According to r2SCAN+rVV10, 6.25 cat% Y-doped polar orthorhombic HfO$_2$ (Pca21) with charge-compensating vacancies on 1.56% of the oxygen sites and dopants sequentially filling neighboring cation layers perpendicular to the c axis (relaxed lattice, Hf$_{30}$Y$_2$O$_{63}$ simulation cell) (remark: not checked against measurements) has an a lattice parameter of 5.240 Å, a unit-cell parameter b of 5.037 Å and a c-axis lattice parameter of 5.069 Å.

At the r2SCAN+rVV10 level, wurtzite AlN with Sr on 8.33% of the cation sites and Zr on 8.33% of the cation sites (stress-free, one quasi-random Al40Sr4Zr4N48 cell) (remark: not checked against measurements) shows an a lattice parameter of 3.219 Å and a c-axis lattice parameter of 5.093 Å.

At the r2SCAN+rVV10 level, yttrium-doped zinc blende AlN, 50 at.% on the cation sublattice (fully relaxed, single Al$_{24}$Y$_{24}$N$_{48}$ SQS) (remark: not checked against measurements) shows an a lattice parameter of 4.794 Å.

At the r2SCAN+rVV10 level, polar orthorhombic (Pca21) ZrO$_2$ with Sr on 3.12% of the cation sites and compensating vacancies on 1.56% of the O sites ((001)-oriented film at +1% biaxial strain, single Zr$_{31}$SrO$_{63}$ special quasirandom structure) (remark: not checked against measurements) shows an a lattice parameter of 5.334 Å, a unit-cell parameter b of 5.117 Å and a c-axis lattice parameter of 5.075 Å.

According to LDA, HfO$_2$ in space group Pca2₁ (No. 29) (film orientation (011), biaxial strain ε = +3%) (remark: not checked against measurements) has an a lattice parameter of 5.338 Å, a unit-cell parameter b of 4.986 Å and a c-axis lattice parameter of 5.024 Å.

According to LDA, layered hexagonal (held flat) AlN with Sc on 16.7% of the cation sites (clamped to the wurtzite phase's (0001) plane at -2% biaxial strain, one quasi-random Al40Sc8N48 cell) (remark: not checked against measurements) has an a lattice parameter of 3.100 Å and a c-axis lattice parameter of 4.478 Å.

According to r2SCAN+rVV10, hexagonal wurtzite GaN containing scandium on 33.3% of cation sites, arranged as whole columns along [0001] (relaxed lattice, Ga$_{32}$Sc$_{16}$N$_{48}$ simulation cell) has an a lattice parameter of 3.299 Å and a c-axis lattice parameter of 5.192 Å.

At the LDA level, AlN (zinc blende, compensating vacancies: 2.08% of cation sites, 2.08% of N sites) (relaxed lattice, Al$_{47}$N$_{47}$ simulation cell) shows an a lattice parameter of 4.353 Å.

According to r²SCAN, wurtzite GaN with Sc on 16.7% of the cation sites (stress-free, one quasi-random Ga40Sc8N48 cell) has an a lattice parameter of 3.242 Å and a c-axis lattice parameter of 5.207 Å.

At the r²SCAN level, Nb (Im$\bar{3}$m) shows a unit-cell parameter a of 3.304 Å. In the lab, Nb (Im-3m) shows a = 3.301 Å (bcc, 298 K).

According to r2SCAN+rVV10, rock salt-type ZnO:Mg (75% of cations) (fully relaxed, single Mg$_{36}$Zn$_{12}$O$_{48}$ SQS) (remark: not checked against measurements) has an a lattice parameter of 4.211 Å.

At the PBEsol level, wurtzite GaN with 16.7% Mg and 16.7% Hf on the cation sublattice ((0001)-oriented film at +2% biaxial strain, single Ga$_{32}$Mg$_8$Hf$_8$N$_{48}$ special quasirandom structure) (remark: not checked against measurements) shows an a lattice parameter of 3.348 Å and a c-axis lattice parameter of 5.119 Å.

At the PBEsol level, wurtzite AlN with B on 16.7% of the cation sites (stress-free, one quasi-random Al40B8N48 cell) (remark: not checked against measurements) shows an a lattice parameter of 3.025 Å and a c-axis lattice parameter of 4.849 Å.

At the PBEsol level, wurtzite AlN alloyed with Lu at 33.3% of the cation sites ((0001)-oriented film at +1% biaxial strain, single Al$_{32}$Lu$_{16}$N$_{48}$ special quasirandom structure) (remark: not checked against measurements) shows an a lattice parameter of 3.350 Å and a c-axis lattice parameter of 5.038 Å.

According to r²SCAN, polar orthorhombic (Pca21) Hf$_{0.5}$Zr$_{0.5}$O$_2$ with La on 6.25% of the cation sites and compensating vacancies on 1.56% of the O sites ((001)-oriented film at -1% biaxial strain, single Hf$_{15}$Zr$_{15}$La$_2$O$_{63}$ special quasirandom structure) (remark: not checked against measurements) has an a lattice parameter of 5.245 Å, a unit-cell parameter b of 5.027 Å and a c-axis lattice parameter of 5.157 Å.

At the LDA level, cation-deficient wurtzite Al$_{0.67}$Sc$_{0.33}$N with 4.17% of cation sites vacant to compensate Ge on 12.5% of cation sites (fully relaxed, single Al$_{24}$Sc$_{16}$Ge$_6$N$_{48}$ SQS) (remark: not checked against measurements) shows an a lattice parameter of 3.252 Å and a c-axis lattice parameter of 4.955 Å.